Compound  Space group  System  Theory  Remark  Result
Ta2GeP  Pc  -  HISS+SOC  -  calculated electronic band gap 0.00 eV
Hf3S3Se2Te  P3m1  under biaxial strain of +2.25% in the (0001) plane, other dimensions fixed  r2SCAN+D3(BJ)  -  lowest ω_opt(Γ) (< 0 if imaginary) 15.89 1/cm
InCdBiBr2Cl4  C2  -  HSE06  -  maximum phonon frequency at Γ (simulation cell) 226.4 1/cm; ΔH_mix relative to InCdBiCl6 (P312) and InCdBiBr6 (P312) 0.921 meV per atom
SnGeMoSiO6  R3  -  rVV10  -  single-crystal elastic constant C13 17.30 GPa; single-crystal elastic constant C33 32.26 GPa; single-crystal elastic constant C44 9.94 GPa; maximum phonon frequency at Γ (simulation cell) 650.8 1/cm; maximum site-projected spin moment 1.222 μB; VRH Poisson's ratio 0.348
VRu2Si  Fm-3m  at 10 GPa  r2SCAN-L  not the ground state  calculated electronic band gap 0.00 eV
Ta3Cr2MoCo3Pt3  P-1  -  PET-OMat-S (machine-learned potential)  -  formation enthalpy -0.27 eV atom⁻¹
Al4As3Sb  P3m1  on the lattice of Ga4As3Sb  rSCAN  -  calculated lowest direct bandgap 1.056 eV
Ti2InC MAX phase  -  [0001] axis strained by -2.25%, remaining dimensions unchanged  PBEsol  -  near-Fermi-level density of states (DOS, window half-width ≈ 0.2 eV) 0.302 states/eV per atom; total energy per atom referenced to zero strain 6.495 meV per atom; σ (uniaxial, tension positive) -6.413 GPa